## gaseous MnCl(CO)⁻, quartet, anion of: carbonylchloromanganese
ωB97X-D3(BJ) results
remark: the ion may have a lower form
Mn–Cl distance: 2.287 Å
Mn–C distance: 1.790 Å
carbon–manganese–chlorine angle: 180 deg